Simulation summary

RuCo4Ni3 in Pmm2 was studied in SevenNet-0 (machine-learned potential), where its polycrystalline shear modulus in the Voigt-Reuss-Hill approximation equals 64.87 GPa, its aggregate Young's modulus Y (VRH) equals 178.2 GPa, its Poisson's ratio ν_H in the Hill approximation equals 0.374, its longitudinal sound velocity v_l (polycrystalline) equals 5.823 km/s, its transverse wave speed c_T in a polycrystalline solid equals 2.614 km/s and its Debye characteristic temperature from elastic data equals 392.2 K. Within PET-OMat-S (machine-learned potential), NaLaIn2I6 in R3 is found to have a polycrystalline shear modulus in the Voigt-Reuss-Hill approximation of 3.83 GPa, an aggregate Young's modulus Y (VRH) of 10.29 GPa, a single-crystal elastic constant C11 of 16.78 GPa, a single-crystal elastic constant C12 of 9.95 GPa, a single-crystal elastic constant C13 of 8.29 GPa and a single-crystal elastic constant C33 of 13.21 GPa. Within PET-OMat-S+D3(BJ) (machine-learned potential), Bi2SbTe3 in P-3m1 is found to have a polycrystalline shear modulus in the Voigt-Reuss-Hill approximation of 16.50 GPa, an aggregate Young's modulus Y (VRH) of 42.96 GPa, a single-crystal elastic constant C11 of 60.79 GPa, a single-crystal elastic constant C12 of 21.69 GPa, a single-crystal elastic constant C13 of 29.55 GPa and a single-crystal elastic constant C33 of 43.18 GPa. Within PET-OMat-S (machine-learned potential), Pt2Zn in P6_3/mmc is found to have a polycrystalline shear modulus in the Voigt-Reuss-Hill approximation of 35.10 GPa, an aggregate Young's modulus Y (VRH) of 99.16 GPa, a single-crystal elastic constant C11 of 253.9 GPa, a single-crystal elastic constant C12 of 201.8 GPa, a single-crystal elastic constant C13 of 111.8 GPa and a single-crystal elastic constant C33 of 341.4 GPa. CdZn2Se3 in P3m1 was studied in MACE-MPA-0 (machine-learned potential), where its polycrystalline shear modulus in the Voigt-Reuss-Hill approximation equals 19.16 GPa, its aggregate Young's modulus Y (VRH) equals 50.93 GPa, its single-crystal elastic constant C11 equals 79.95 GPa, its single-crystal elastic constant C12 equals 35.08 GPa, its single-crystal elastic constant C13 equals 30.41 GPa and its single-crystal elastic constant C33 equals 94.66 GPa. Within PET-OMat-S (machine-learned potential), MnAg9Au2 in P4/mmm is found to have a polycrystalline shear modulus in the Voigt-Reuss-Hill approximation of 25.70 GPa, an aggregate Young's modulus Y (VRH) of 70.62 GPa, a single-crystal elastic constant C11 of 111.3 GPa, a single-crystal elastic constant C12 of 83.62 GPa, a single-crystal elastic constant C13 of 84.31 GPa and a single-crystal elastic constant C33 of 112.2 GPa. Within PET-OMat-S (machine-learned potential), Cd4Sn4S2Te5Se in P2/m is found to have a polycrystalline shear modulus in the Voigt-Reuss-Hill approximation of 18.55 GPa, an aggregate Young's modulus Y (VRH) of 49.25 GPa, a Poisson's ratio ν_H in the Hill approximation of 0.328, a longitudinal sound velocity v_l (polycrystalline) of 3.378 km/s, a transverse wave speed c_T in a polycrystalline solid of 1.711 km/s and a Debye characteristic temperature from elastic data of 188.2 K. Within PET-OMAD-S (machine-learned potential), AgNa2Cl3 in P-3m1 is found to have a polycrystalline shear modulus in the Voigt-Reuss-Hill approximation of 12.73 GPa, an aggregate Young's modulus Y (VRH) of 33.46 GPa, a single-crystal elastic constant C11 of 46.82 GPa, a single-crystal elastic constant C12 of 21.06 GPa, a single-crystal elastic constant C13 of 23.23 GPa and a single-crystal elastic constant C33 of 41.30 GPa. Within MACE-MPA-0 (machine-learned potential), Mn3FePt2 in P4/mmm is found to have a polycrystalline shear modulus in the Voigt-Reuss-Hill approximation of 69.39 GPa, an aggregate Young's modulus Y (VRH) of 183.3 GPa, a single-crystal elastic constant C11 of 220.6 GPa, a single-crystal elastic constant C12 of 118.6 GPa, a single-crystal elastic constant C13 of 162.6 GPa and a single-crystal elastic constant C33 of 220.5 GPa. Within PET-OMat-S (machine-learned potential), Pt5CuAl4 in P4/mmm is found to have a polycrystalline shear modulus in the Voigt-Reuss-Hill approximation of 40.11 GPa, an aggregate Young's modulus Y (VRH) of 112.2 GPa, a single-crystal elastic constant C11 of 205.4 GPa, a single-crystal elastic constant C12 of 197.0 GPa, a single-crystal elastic constant C13 of 131.8 GPa and a single-crystal elastic constant C33 of 329.6 GPa. Within SevenNet-0 (machine-learned potential), Ti3Cu5Al2 in P4/mmm is found to have a polycrystalline shear modulus in the Voigt-Reuss-Hill approximation of 17.95 GPa, an aggregate Young's modulus Y (VRH) of 51.29 GPa, a single-crystal elastic constant C11 of 123.6 GPa, a single-crystal elastic constant C12 of 118.2 GPa, a single-crystal elastic constant C13 of 115.2 GPa and a single-crystal elastic constant C33 of 138.5 GPa. Within SevenNet-0 (machine-learned potential), GaGdO3 in Cmcm is found to have a polycrystalline shear modulus in the Voigt-Reuss-Hill approximation of 77.59 GPa, an aggregate Young's modulus Y (VRH) of 202.0 GPa, a Poisson's ratio ν_H in the Hill approximation of 0.302, a longitudinal sound velocity v_l (polycrystalline) of 5.850 km/s, a transverse wave speed c_T in a polycrystalline solid of 3.117 km/s and a Debye characteristic temperature from elastic data of 460.2 K.